Ta2W6NbMo in Amm2 / r2SCAN / mean density of states in a window of roughly ±0.4 eV centred on EF 0.458 states/eV per atom / modulus of rigidity (Hill average) 117.6 GPa / Hill-averaged Young's modulus 308.9 GPa / mixing energy relative to TaW₃Mo and TaW₃Nb in the Fmm2 structure -17.20 meV per atom / ν_VRH 0.313 / isotropic aggregate VP 5.078 km s⁻¹